Formula & System & Method & Remark & Initial-state O 1s core-level shift (CLS) from the mean O binding energy in the defect-free film [eV] & Initial-state O 1s core-level binding energy shift relative to the same atom in the defect-free structure [eV] \\
\hline
melt-quenched amorphous InGaZnO$_{4}$ (quench rate 270 K/ps) & O atom (bonded to 1 In and 2 Ga; 3.34 Å from the defect) at interstitial H (charge -1; as a hydroxyl; nearest metals Ga at 2.3 Å, Ga at 2.3 Å, Zn at 2.4 Å, Zn at 2.5 Å and In at 3.2 Å) & DFT-r2SCAN & not checked against measurements; a learned potential made the glass; metals trap two of the electrons, and in HSE06 such forms are almost never as stable as charge +1; includes a lasting rearrangement of the glass; without the cell's charged background, about 0.2 eV higher per unit of positive charge; with the core hole its sign may differ & 0.18 & 0.12 \\